Computed values

Crystal; Symmetry; Case; Theory; Remark; Result; measured
hafnium disilicide (HfSi2); P6422; -; r²SCAN; -; bulk resistivity at room temperature 16.7 μΩ-cm; HfSi2 (Cmcm): resistivity 45 μΩ cm (single crystal, high-purity bulk)
GaMoO4; Cmmm; -; PET-OMat-S (machine-learned potential); doubtful: it relaxed to a cell whose proportions differ from the given one's by over 8%; K_0 199 GPa; -
HfO2; P42/nmc; -; r²SCAN; -; "C33 335.7 GPa; C44 20.95 GPa; isotropic Poisson ratio (VRH) 0.350"; HfO2 (phase not stated): Poisson's ratio 0.2
Sn9C; R3m; -; GGA-PBEsol; -; lowest q = 0 optical phonon frequency ν_opt (minus sign if imaginary) 24.57 cm-1; -
MgCdS2; P4/mmm; -; r²SCAN; without LO-TO splitting; top zone-centre optical mode 280 cm-1; -
Hf4Cr; I4/m; -; GGA-PBEsol; -; lowest q = 0 optical phonon frequency ν_opt (minus sign if imaginary) 37.35 cm-1; -
CsCl-type InRh; -; (001) biaxial strain, ε = -2%; HSE; without LO-TO splitting; top zone-centre optical mode 180 cm-1; -
LaLuCo2Si2; Imma; -; rev-vdW-DF2; doubtful: it includes the strain energy of another functional's geometry; enthalpy of mixing ΔH_mix from the P4/nmm end members LaCoSi and LuCoSi 28.80 meV per atom; -
SnHfZn2O6; R3; -; PBEsol0; -; volume per atom 11.2 Å³/atom; -
GaInV10; C2/m; (100) biaxial strain, ε = +2%; r²SCAN; -; "near-Fermi-level density of states (DOS, window half-width ≈ 0.4 eV) 0.987 states/eV per atom; energy relative to the unstrained structure 10.31 meV per atom; mean in-plane stress σ_∥ (positive = tensile) 5.485 GPa"; -
RuW3; Fm-3m; -; r²SCAN; -; volume per atom 15.5 Å³/atom; -
Mg2GeSe4; I-42m; -; GGA-PBEsol; -; "lowest q = 0 optical phonon frequency ν_opt (minus sign if imaginary) 59.93 cm-1; mean high-frequency relative permittivity 5.654; static refractive index n(0) averaged over directions 2.378; double refraction (n_e − n_o) 0.022"; -
H4FeO2Br2; C2/m; -; LDA+U; -; "G_VRH 13.36 GPa; Hill-averaged Young's modulus 35.71 GPa; maximum spin magnetic moment on a single atom 3.673 Bohr magnetons; isotropic Poisson ratio (VRH) 0.336; longitudinal sound speed in the polycrystalline material 3.797 km/s; polycrystalline transverse sound velocity 1.886 km/s"; -
aluminum monoxycarbide (Al2CO); P-4m2; -; MACE-MPA-0 (machine-learned potential); -; "C44 113.8 GPa; isotropic Poisson ratio (VRH) 0.273; longitudinal sound speed in the polycrystalline material 9.926 km/s; polycrystalline transverse sound velocity 5.544 km/s; Debye temperature from elastic constants 819.4 K"; -
ZnCsP; P63/mmc; -; GGA-PBEsol; -; "C13 9.87 GPa; C33 64.94 GPa; C44 16.88 GPa; isotropic Poisson ratio (VRH) 0.224; longitudinal sound speed in the polycrystalline material 3.990 km/s; polycrystalline transverse sound velocity 2.380 km/s"; -
AlZnTi6; Pm-3; -; r²SCAN; -; near-Fermi-level density of states (DOS, window half-width ≈ 0.2 eV) 0.897 states/eV per atom; -
Al2CuNiPt2Ti2; P-4m2; -; LAK; -; near-Fermi-level density of states (DOS, window half-width ≈ 0.2 eV) 0.571 states/eV per atom; -
nickel ditelluride (NiTe2); Pa-3; -; GGA-PBEsol; without LO-TO splitting; top zone-centre optical mode 192 cm-1; -
Bi2Na2O2SSe; P4mm; uniaxial [001] strain of -1.5%; GGA-PBEsol; -; "energy relative to the unstrained structure 0.943 meV per atom; applied uniaxial stress (σ > 0 for tension) -1.060 GPa"; -
TaWMo2C4; Pmm2; -; LAK; -; volume per atom 10.9 Å³/atom; -
Co2AlSi; Fm-3m; +1.6% biaxial strain in the (110) plane, other dimensions held; r²SCAN; -; "average nearest-neighbour interatomic distance 2.423 angstrom; shortest Co nearest-neighbour distance 2.422 angstrom; longest center-to-vertex distance in the Co coordination polyhedron 2.453 angstrom"; -
Ta2ZrHfGe2; I4mm; uniaxial [110] strain of -1%; r²SCAN; -; calculated VBM–CBM gap 0.00 eV; -
La3GaO; Pm-3m; -; GGA-PBEsol; -; K_0 75 GPa; -
CaBa; Cmmm; -; GGA-PBEsol; -; "lowest q = 0 optical phonon frequency ν_opt (minus sign if imaginary) 52.30 cm-1; electron-phonon mass enhancement parameter λ 0.341; electronic MFP λ_e (T = 300 K) 6.516 nm"; -
Cs2RuCl6; Fm-3m; -; LDA; -; net spin moment 0.22 μB/atom; -
Al2PtV; P4/mmm; -; GGA-PBEsol; -; Debye temperature from elastic constants 421.7 K; -
GaY3Se2; Immm; -; optB88-vdW; doubtful: it includes the strain energy of another functional's geometry; heat of formation -1.54 eV/atom; -
Cs2GeCl5Br; I4mm; uniaxial [110] strain of -0.8%; PBEsol+D3; -; "energy relative to the unstrained structure 0.111 meV per atom; applied uniaxial stress (σ > 0 for tension) -0.163 GPa"; -
Al2PtCo2La; Cccm; -; WC; -; calculated VBM–CBM gap 0.00 eV; -
SnPbSr2O6; P21/c; 4 GPa; HSE; -; volume per atom 13.5 Å³/atom; -
AlGaN2; R3m; (0001) biaxial strain, ε = +1.2%; GGA-PBEsol; -; strain perpendicular to the (0001) plane -0.490 %; -
In2ScYN4; P-42m; -; rSCAN; -; heat of formation -0.91 eV/atom; -